First-principles data

DFT-HSE06 predicts that Co in an interstitial position in monoclinic HfO₂ (P2₁/c) (charge +3, spin 1, about Ci symmetry, nucleus: O with 1 Co at 1.82 Å and 3 Hf at 2.18 to 2.24 Å, 1.82 Å from the atom with the most spin, mean of 2 alike) has a ¹⁷O principal hyperfine coupling constant (smallest in magnitude) of -2.29 MHz, a ¹⁷O principal hyperfine coupling constant (middle by magnitude) of 5.05 MHz, an oxygen-17 hyperfine interaction tensor eigenvalue farthest from zero of -13.6 MHz and a core-polarization contribution to the ¹⁷O isotropic hyperfine coupling constant of 0.91 MHz. PBE0-D3(BJ)//ωB97X-D3(BJ) gives the gas-phase dissociative ionization e⁻ + 2-C4F8 → CF3CFCCF3⁺ (rearranged) + F + 2 e⁻ (parent molecule: (E)-octafluoro-2-butene) a thermochemical reaction threshold ΔE(0 K) of 13.05 eV. ωB97M-V//ωB97X-D3(BJ) predicts that electron-impact ion-pair formation from gas-phase MoH₅ giving rearranged MoH₄⁺ and H⁻ (remark: not checked against measurements) has a thermochemical reaction threshold ΔE(0 K) of 9.24 eV. rev-vdW-DF2 gives the surface reaction SiHCl₃_ad → SiCl₃_ad + H_ad on Si-terminated CoSi₂(111) in the presence of 9.0 coadsorbed Cl per nm² (in-plane cell area 1.12 nm²) (remark: this method missed its lab check on clean surfaces' barriers; the barrier may be too high, as the path starts above the reactants' lowest state; the surface itself rearranges; the layer rearranges into a higher form than its reference, and a lower one may exist; may include a further rebuilding of the surface) an apparent activation barrier, referenced to the gas-phase reactant of 2.37 eV and an ETS(covered) − ETS(clean), both relative to the gas phase of 2.15 eV. LC-ωPBE-D3(BJ)/SMD//B3LYP-D4 with no outer waters and a literature proton hydration energy predicts that the aqueous equilibrium [Ge(C6H5O7)(OH)2(H2O)]⁻ ⇌ [Ge(C6H4O7)(OH)2(H2O)]²⁻ + H⁺ (ligand, in any protonation state: citrate) (remark: the same calculation in ωB97M-V/SMD missed its lab check; the method's mean absolute error on like measurements is 4.1 log units) has an acidity constant pK_a at 25 °C of 8.0. PBEsol at r2SCAN's lattice gives N in an interstitial position in bixbyite In₂O₃ (Ia3̄) (charge 0, C1 symmetry, local vibrational mode: the 2nd highest of 3, an asymmetric In-N-In stretch) (remark: its lab check passed, but had no case like this; may lie within the host's longitudinal optical band) an ω_harm of 625 1/cm. r2SCAN+rVV10 predicts that WF₆ adsorbed on the clean Cu₂O(111) surface (molecular adsorption, coverage 0.81 nm⁻²) has a d_min(W_ads-O_surf) of 1.92 Å, a d_min(F_ads-Cu_surf) of 1.88 Å and a largest change in tungsten-fluorine bond length on adsorption of 0.268 Å. HSE06 on r2SCAN geometries predicts that an extra Cu atom in organosilicate glass (SiCOH) with one methyl group to each Si (charge state 0, averaged over the lowest-energy site in each cell) (remark: not checked against measurements; the glass is a bond-switching model) has a solution energy with a gas-phase Cu atom as reference of 0.23 eV. r2SCAN + Landauer transport gives the Co-doped (112̄1)[11̄00] symmetric tilt grain boundary in hcp Ru (replacing Ru, 1.19 solute atoms per nm²) (remark: this method missed its lab check on pure metals' clean boundaries; what a magnetic solute adds depends strongly on the functional; the functionals differ on the solute's moment; may not be converged) a spin-up specific resistance of 0.900 fΩ m² and a spin-down areal resistance of 0.824 fΩ m². LAK on r2SCAN geometries gives an O atom (bonded to 1 In and 3 Zn; 3.25 Å from the defect) at an O vacancy (charge +2; the missing O was bonded to 3 In and 2 Zn; nearest metals In at 2.5 Å, In at 2.5 Å, Zn at 2.5 Å, In at 2.6 Å and Zn at 2.7 Å) in amorphous In-Zn oxide (In:Zn = 1:5) (remark: such values missed their lab check; a learned potential made the glass; the sign means little, as η is near 1) a ¹⁷O quadrupolar coupling constant C_Q of 2.30 MHz. DFT-PBEsol gives the band of the bend of OH bonded to two Hf (mixed with the Hf-O stretch of OH bonded to two Hf; the lower in wavenumber of 2 such; one mode per cell) at the reacting site after the step Hf-O-H* + HfCl4 → Hf-O-HfCl3* + HCl (earlier: HfCl4 binds at O-H and loses Cl as HCl, then H2O replaces the grafted group's Cl with OH, releasing HCl (three times)) on low-cristobalite SiO₂(101) (single-silanol coverage: 4.9 nm⁻²) (in-plane cell area of 1.6 nm²) (remark: such values missed their lab check in r2SCAN+rVV10; the product may have lower forms) a harmonic vibrational wavenumber ν̃ of 455 1/cm. LAK on r2SCAN geometries gives an O atom (bonded to 1 In and 3 Zn at 1.98 to 2.16 Å) in a-InGaZnO (In:Ga:Zn = 5:1:3) (melt-quench model no. 1, without defects) (remark: such values missed their lab check; a learned potential made the glass; the sign means little, as η is near 1) a ¹⁷O quadrupolar coupling constant C_Q of -1.67 MHz. ωB97M-V/SMD//B3LYP-D4 gives the Ge–O bond-breaking reaction Ge(OH)₃-OSiH₃ + Cl⁻ in water (SiGe oxide cluster model) (plus 3 explicit H2O, etchant conc. 1 M, proceeding associatively) (remark: this method missed its lab check) a Gibbs free energy barrier at 25 °C (largest rise from the reactants or any preceding minimum) of 80.0 kJ mol⁻¹, a log₁₀(k_TST/s⁻¹) per bond (25 °C, [etchant] = 1 M) of -1.2 and a per-bond log_10(k_TST/L mol⁻¹ s⁻¹) at 25 °C in the dilute limit of -1.2. r2SCAN+rVV10//rev-vdW-DF2 gives the reaction Al(dmap)Cl2* → Al(dmap)Cl* + Cl* on Al/Ni-terminated NiAl(110) (dmap: 1-dimethylamino-2-propoxide) (remark: the same calculation in rev-vdW-DF2 missed its lab check; the saddle has no imaginary mode on a rigid slab; the top lies below the separated reactants or products) an apparent activation barrier, referenced to the gas-phase reactant of -1.87 eV. transition-state theory on rev-vdW-DF2 on r2SCAN+rVV10 geometries gives one NO molecule in hydrogenated amorphous silicon carbonitride (SiCN:H) with 39% H (modelled as Si36N22C28H54) (remark: not checked against measurements; the glass is a bond-switching model; the search can miss sites where the gas takes an electron or reacts; uncertain by an order of magnitude or more; a real film may be far more permeable; in some cells the barrier is only a lower bound for its path, or the top is approximate, as no saddle converged) a log₁₀[P/(mol m⁻¹ s⁻¹ Pa⁻¹)] for the dilute gas at 25 °C, 5-cell median of -20.5, a log₁₀[P/(mol m⁻¹ s⁻¹ Pa⁻¹)] for the dilute gas at 200 °C, 5-cell median of -18.5 and a log₁₀[P/(mol m⁻¹ s⁻¹ Pa⁻¹)] for the dilute gas at 400 °C, 5-cell median of -17.5. ωB97M-V/SMD//B3LYP-D4 with no outer waters gives the aqueous conversion of [Hf(O2)(OH)4(H2O)]²⁻ (distorted pentagonal bipyramidal, singlet, ligand bound by 2 O) to [Hf(HO2)(OH)5]²⁻ (octahedral, singlet, ligand bound by 1 O, protonated at O) (balanced by liquid water; ligand, in any protonation state: peroxide) (remark: not checked against measurements) a standard-state Gibbs free energy change (25 °C) of 1.1 kJ mol⁻¹. DD-PBE0 + transition-state theory with r2SCAN prefactors predicts that an O vacancy holding one H in amorphous Ga-Zn oxide (Ga:Zn = 1:2) (mean over sites) (remark: a learned potential made the glass; not checked against measurements) has a log10(rate/s⁻¹) at T = 100 °C, hydroxyl formation from H bound to metal, lowest-barrier hop, defect charge +1 of -4.4, a log10(rate/s⁻¹) at T = 250 °C, hydroxyl formation from H bound to metal, lowest-barrier hop, defect charge +1 of 0.6 and a log10(rate/s⁻¹) at T = 400 °C, hydroxyl formation from H bound to metal, lowest-barrier hop, defect charge +1 of 3.4. r2SCAN+rVV10 gives a Si atom (bonded to 3 C and Cl) of intact adsorbed SiMe3Cl on half-monolayer (2×1) phase of O in triply coordinated sites on Mo(110) (at a coverage of 0.89/nm²) (remark: at best metastable, as a reacted form is lower) a shortest Si–C bond length of 1.85 Å, a longest Si–C bond length of 1.86 Å, an internuclear distance of the silicon-chlorine bond of 2.15 Å and a vertical distance above the highest heavy atom of the adsorbate-free surface of 3.0 Å. rev-vdW-DF2 with spin-orbit coupling predicts that parallel-stacked 4-layer WSe₂ with an AbA BcB AbA BcB sequence (planes listed from the bottom, A/B/C for anions, doped via symmetric top and back gates, Fermi-Dirac smearing of 300 K, atomic coordinates frozen) (remark: not checked against measurements) has a carrier density in layer 1 from the bottom normalized to the total of 0.3×10¹³ electrons/cm² of 0.17, a carrier density in layer 2 from the bottom normalized to the total of 0.3×10¹³ electrons/cm² of 0.29, a carrier density in layer 3 from the bottom normalized to the total of 0.3×10¹³ electrons/cm² of 0.40, a carrier density in layer 4 from the bottom normalized to the total of 0.3×10¹³ electrons/cm² of 0.15, a carrier density in layer 1 from the bottom normalized to the total of 1×10¹³ electrons/cm² of 0.19 and a carrier density in layer 2 from the bottom normalized to the total of 1×10¹³ electrons/cm² of 0.28. PBE0-D3(BJ) gives the gas-phase reaction SiF3Br → SiF2Br + F a reactant Si-F distance to the leaving group of 1.567 Å, an overall Wiberg-Mayer bond order between the leaving ligand and the rest of the complex of 0.69, a relaxed bond stiffness (inverse compliance) of the bond being cleaved of 604 N/m, a QTAIM charge of the leaving ligand in the reactant of -0.84 e and a ΔE_elec for dissociation into unrelaxed fragments of 645 kJ mol⁻¹. rev-vdW-DF2 gives AlH(CH3)Cl adsorbed on Al/Ir-terminated IrAl(110) (remark: a bond is so stretched that an adsorbate may be little more than its pieces) an Al–Cl bond length in the adsorbate of 2.27 Å. rev-vdW-DF2//r2SCAN+rVV10 predicts that the reaction [CH3O]* + Ru(PhEt)(Et-chd) → [CH3O]Ru(PhEt)* + Et-chd (Ru(PhEt)(Et-chd) = (1-ethyl-1,4-cyclohexadiene)(ethylbenzene)ruthenium) at a full inhibitor layer of trimethoxy(propyl)silane (bound by Si(nPr)(OMe)3 → SiC5H13O2* + CH3O*; 1.7 per nm²) on clean TiN(100) (A = 1.78 nm² per cell) (remark: not checked against measurements; a spectator ligand has slipped on or left its metal; from a constrained structure, not a true saddle; its electronic state is in doubt) has a transition-state energy relative to the adsorbed state of 2.57 eV. scalar-relativistic Hartree-Fock predicts that the B–Kr pair (neutral atoms, isolated) (pair energy minus the sum of the isolated-atom energies, lowest state found) (remark: not checked against measurements) has a pair potential V(r) at r = 0.4 Å of 791.4 eV, a pair potential V(r) at r = 0.45 Å of 575.0 eV, a pair potential V(r) at r = 0.5 Å of 427.5 eV, a pair potential V(r) at r = 0.6 Å of 253.1 eV, a pair potential V(r) at r = 0.7 Å of 161.4 eV and a pair potential V(r) at r = 0.8 Å of 107.0 eV. HSE06 on r2SCAN geometries predicts that a Ga atom (bonded to 5 O at 1.88 to 2.11 Å) in amorphous Ga-Zn mixed oxide with a molar Ga-to-Zn ratio of 5:1 (melt-quench model no. 1, without defects) (remark: such values missed their lab check; a learned potential made the glass) has a nuclear quadrupole coupling constant C_Q of ⁷¹Ga of -11.0 MHz.